rutile TiO2 with 1 Y for Ti and 1 Cl for O in 8 formula units, lowest arrangement found, stress-free, space group Cm, the ideal rutile cell's axes a ≤ b, single domain at 0 K and fixed strain
functional: DFT (PBEsol)
remark: the same calculation in r2SCAN+rVV10 missed its lab check; the cell is polar, so this may be a frozen ferroelectric's response; undoped rutile TiO2 comes out much too soft
mean zero-frequency dielectric permittivity ε(0): 76.4
static dielectric constant along a: 97.9
static εr along b: 87.2
total (ionic + electronic) dielectric constant in the c direction: 44.2